DFT results

Formula & Case & Functional & Remark & Quadrupole coupling C_Q of ¹⁷O [MHz] \\
\hline
amorphous gallium-zinc oxide (5:1 Ga:Zn) & O atom (bonded to 3 Ga at 1.83 to 1.97 Å), pristine, quenched model 2 & r²SCAN with semicore states & such values missed their lab check; a learned potential made the glass & 4.98 \\